Computed values

Formula; Space group; System; Method; Remark; Result
monoclinic HfO2; P21/c; Mg on Hf's site, charge -1, spin 1/2, about C1 symmetry, nucleus: O with 3 Hf at 2.04 to 2.18 Å, 2.71 Å from the atom with the most spin; PBEsol on HSE06 geometries; "this charge is never the stable one; the sign means little, as η is near 1"; ¹⁷O quadrupolar coupling constant C_Q 1.15 MHz
amorphous multicomponent oxide with In, Ga and Zn cations in a mole ratio of 3:1:2; -; "O atom (bonded to 4 In; 2.10 Å from the defect) at an O vacancy (charge +2; the missing O was bonded to 3 In and 1 Zn; nearest metals Zn at 1.9 Å, In at 1.9 Å, In at 2.6 Å, In at 2.9 Å and In at 3.0 Å)"; r2SCAN meta-GGA; "not checked against measurements; a learned potential made the glass; without the cell's charged background, about 0.2 eV higher per unit of positive charge; with the core hole its sign may differ"; "initial-state chemical shift of the O 1s binding energy from its mean in the defect-free film 0.13 eV; initial-state O 1s core-level binding energy shift relative to the same atom in the defect-free structure -0.08 eV"
zincite (ZnO); -; silicon on the zinc site next to lithium on the zinc site, charge +1, atom: Li with 4 O at 1.92 to 2.22 Å, part of the defect; PBEsol ΔSCF on r2SCAN geometries; such values missed their lab check, which had only other elements; ΔE_B(Li 1s) relative to Li_Zn (q = -1) 1.09 eV
aqueous reaction HF + H14OSi9 (SMILES O[Si]12[SiH2][SiH]3[SiH2][SiH]([SiH2][SiH]1[SiH2]3)[SiH2]2) → H15FOSi9 (SMILES O[Si]1(F)[SiH2][SiH]2[SiH2][SiH2][SiH2][SiH]([SiH2]2)[SiH2]1); -; undissociated solutes at 1 mol L⁻¹ in pure water, no explicit solvent molecules; LC-ωPBE-D3(BJ)/SMD//B3LYP-D4; "checked against only a few measurements; the continuum hydrates HF too weakly"; reaction Gibbs energy Δ_rG at 25 °C -94.4 kJ mol⁻¹
fluorinated beta-Ga2O3(010), 11.6 F/nm²; -; reaction Ga(dmae)* + F* + Hdmae(g) → Ga(dmae)2* + HF(g) (dmae = 2-dimethylaminoethoxide) at a top Ga atom (originally bonded to 3 F and 2 O), 1.37 nm² slab cell; ωB97M-V//r2SCAN+rVV10; "not checked against measurements; a state may be metastable; the surface is metastable, as it has a lower form"; ΔE of ligand uptake -0.73 eV
clean TiN (100) facet; -; "reaction Mo(NtBu)2(NMe2)2 → Mo(NtBu)2(NMe2)* + NMe2* (Mo(NtBu)2(NMe2)2 = bis(tert-butylimido)bis(dimethylamido)molybdenum) at a full inhibitor layer of butanal (bound by butanal → C4H7O* + ½ H2; 5.6 per nm²), in-plane cell area 1.78 nm²"; r2SCAN+rVV10; "not checked against measurements; from a constrained structure, not a true saddle; the inhibitors move aside, over an unknown barrier"; "transition-state energy relative to the separated reactants 3.82 eV; ΔE_TS = E_TS(with inhibitor) − E_TS(without inhibitor), best site on each surface 6.84 eV"
orthorhombic (Pca2_1) ZrO2(001) ferroelectric capacitor with V(110) electrodes at zero bias; -; 8-cation-plane slab, vanadium in the bcc structure strained in plane to fit the ferroelectric, abrupt interfaces, no domain walls, polarization taken relative to the cubic CaF2-type phase; HSE06 band edges on the r2SCAN+rVV10 line-up; "this method missed its lab check; a band edge is near the Fermi level in r2SCAN+rVV10, so carriers may spill into the film"; "electron Schottky barrier height with polarization pointing away from the interface 1.31 eV; Φ_n (P pointing toward the interface) 0.66 eV; hole barrier height for polarization directed away from the interface 4.25 eV; Φ_p (P pointing toward the interface) 4.90 eV"
Bi adatom defect in free-standing monolayer GaS; -; -; dielectric-dependent range-separated hybrid r2SCAN; such values missed their lab check; "donor level (+/0) above E_v 1.78 eV; donor ionization energy (+/0) 2.51 eV; ε(+1/0) vs. vacuum -5.55 eV; acceptor ionization energy (0/-) 3.81 eV; acceptor level (0/-) below E_c 0.48 eV; ε(0/-1) vs. vacuum -3.53 eV"
clean (111) surface of platinum; -; "reaction HfCl4 → HfCl3* + Cl* at a full inhibitor layer of (dimethylamino)trimethylsilane (bound by SiMe3(NMe2) → SiC5H14N* + ½ H2; 1.8 per nm²), in-plane cell area 1.67 nm²"; optB88-vdW//r2SCAN+rVV10; "not checked against measurements; the inhibitors move aside, over an unknown barrier; the top may be a constrained point on the way into the layer"; "transition-state energy relative to the separated reactants -0.30 eV; ΔE_TS = E_TS(with inhibitor) − E_TS(without inhibitor), best site on each surface 0.93 eV"
2×1-reconstructed (001) face of Si0.5Ge0.5 otherwise covered with hydrogen; -; band of the antisymmetric Si-H stretch of SiH3 bonded to Si (4 modes per cell) at the reacting site after the step Si2H6(g) → SiH3* + SiH3* (at the two atoms of one dimer (bare Si and bare Si)), 2.5 nm² per periodic cell; r2SCAN+rVV10; "not checked against measurements; this method's intensities are noisy on Si and Ge, and weak ones by twofold or more; the product may have lower forms"; IR band intensity per simulation cell (electric field along the surface normal) 15 km/mol
elementary step CH3N(CH3)CH2C(CH3)(O)O* + * → CH3N(CH2)CH2C(CH3)(O)O* + H* on Cu(111); -; -; optB88-vdW//rev-vdW-DF2; the same calculation in rev-vdW-DF2 missed its lab check; forward barrier E_a,fwd, referenced to the adsorbed reactant 0.97 eV
Ge; Fd-3m, no. 227; S substituting for Ge at an extrinsic stacking fault (ESF) on (111), in the q = 0 charge state; r2SCAN (VASP); "not checked against measurements; the reference site may not be converged; a lower structure may be missing"; "segregation energy at the site closest to the fault plane (negative = bound) -0.157 eV; minimum segregation energy among sites near the fault, negative if attractive -0.230 eV; change in fault energy per 1% of sites, estimated for a dilute random solid solution -16.8 mJ/m²"
gallium phosphide (GaP); P63mc, no. 186; I_1 stacking fault on (0001); PBEsol on r2SCAN geometries; not checked against measurements; planar fault energy -24.4 mJ/m²
N on O's site in amorphous In-Ga-Zn oxide (In:Ga:Zn = 1:1:4); -; at an O site originally bonded to Zn at 1.97 Å, Zn at 1.97 Å, In at 2.08 Å, In at 2.48 Å; DD-PBE0; "a learned potential made the glass; not checked against measurements, and a related check on crystals missed; one site in one model"; "transition level (+/-) below E_c 1.07 eV; transition level (+/-) above E_v 2.19 eV"
amorphous Si3N4, surface groups: 4.3 NH2/nm² + 4.3 NH/nm²; -; "reaction N-H* + HfCpCl3 → N-Hf(C5H5)Cl2* + HCl (HfCpCl3 = trichloro(cyclopentadienyl)hafnium) at a full inhibitor layer of acetylacetone (enol) (bound by Hacac + NH2* → C5H7O2* + NH3; 3.4 per nm²), less one molecule per cell,, surface cell area 1.16 nm², p = 10 Pa"; transition-state theory on r2SCAN+rVV10; "not checked against measurements; from a constrained structure, not a true saddle; its edge-sharing tetrahedra may be unusually reactive; one patch of a glass that a learned potential made; the slab has a lower form; with estimated vibrations"; "Arrhenius parameter E_a for the rate constant from the adsorbed state at 250 °C 2.23 eV; log10 of the prefactor of the reaction from the adsorbed state in s⁻¹ at 250 °C 13.1; log10 of the surface reaction rate constant relative to the adsorbed state, k in s⁻¹, T = 250 °C -8.4; log10 γ (γ = reaction probability per collision) at 250 °C -19.3"
one extra In atom in organosilicate glass (SiCOH) with a 1:1 methyl:Si ratio; -; charge q = +1, average of all cells; HSE06 on r2SCAN geometries; "not checked against measurements; the glass is a bond-switching model"; energy barrier to migrate 10 Å from the most stable site 0.85 eV
ZnInGaO4; R3m; Fe on Zn's site, ordered model, charge +2, 4 unpaired electrons, no free-carrier scattering, 1e20 defects/cm³; PBEsol (partly with r2SCAN force constants) + T-matrix and Boltzmann transport; "the same calculation in r2SCAN missed its lab check on dopants that give free carriers; the defect's scattering is probably a little low; leaves out scattering by the defect's spin or reorientation; the real, disordered material conducts heat much less well"; "⟨τ_ph-def⁻¹⟩ at 0.5 THz 0.038 ns⁻¹; ⟨τ_ph-def⁻¹⟩ at 1 THz 0.53 ns⁻¹; ⟨τ_ph-def⁻¹⟩ at 1.5 THz 4.4 ns⁻¹; ⟨τ_ph-def⁻¹⟩ at 2 THz 110 ns⁻¹; ⟨τ_ph-def⁻¹⟩ at 3 THz 39 ns⁻¹; ⟨τ_ph-def⁻¹⟩ at 4 THz 55 ns⁻¹"
C5H5 adsorbed on Co(0001); -; slab cell with a surface area of 0.85 nm²; RPBE//rev-vdW-DF2; not checked against measurements; "E_form per adsorbate (mean, 1.2 nm⁻², reference states CH4(g), H2(g)) 6.26 eV; E_form per adsorbate (mean, 2.4 nm⁻², reference states CH4(g), H2(g)) 6.57 eV; E_form per adsorbate (mean, 3.5 nm⁻², reference states CH4(g), H2(g)) 6.99 eV"
bare Ru(0001); -; "(1-ethyl-1,4-cyclohexadiene)(ethylbenzene)ruthenium adsorbed on a full inhibitor layer of acetic acid (bound by AcOH → C2H3O2* + ½ H2; 7.6 per nm²), 1.57 nm² cell"; optB88-vdW//r2SCAN+rVV10; not checked against measurements; adsorption energy for molecular (undissociated) adsorption, negative if favourable -0.68 eV
TaHCl3 + Cl⁻ channel of DEA to gaseous TaHCl4; -; -; ωB97M-V//ωB97X-D3(BJ); not checked against measurements; thermochemical threshold E_th(0 K) 0.29 eV
elementary step *SiN → *N + *Si on the Al/Co-terminated (110) surface of CoAl; -; -; harmonic transition-state theory on optB88-vdW//rev-vdW-DF2; the same calculation in rev-vdW-DF2 missed its lab check on barriers; "log10 k_fwd (s⁻¹) at 200 °C 4.9; log10 k_fwd (s⁻¹) at 300 °C 6.2; log10 k_fwd (s⁻¹) at 400 °C 7.2; log10 k_b (s⁻¹ per site, unit coverages) at 300 °C 6.0"
Bi-substituted 3C-SiC (F-43m, 0.926% of the Si sublattice, dopant concentration 4.5×10²⁰ cm⁻³); -; neutral dopants arranged periodically, fixed undoped r2SCAN cell, without spin-orbit interaction; TASK on r2SCAN geometries; the same calculation in HSE06 missed its lab check; calculated Δ(E_C − E_V) on doping for the host-like band edges -0.004 eV
reaction of Zn(C2H5)2 with SiH2Cl2 to form Zn(SiHCl2)(C2H5) and C2H6 in the gas phase; -; -; CCSD(T)//ωB97X-D3(BJ); not checked against measurements; enthalpy change of the reaction at 298 K -40.2 kJ mol⁻¹
Si(100)-(2×1), with one OH and one H on each dimer, and every OH on the same side of the row; -; "C atom (in CH4O2S, which has no bond to the surface; bonded to 3 H and S) of reacted MeSO3H (split into CH4O2S (with no bond to the surface) and O (on Si)), coverage 0.85 per nm²"; HSE06 ΔSCF on r2SCAN+rVV10 geometries; "not checked against measurements; other products may be lower"; C 1s core-level shift relative to C bonded to 3 H and S in gas-phase MeSO3H -2.51 eV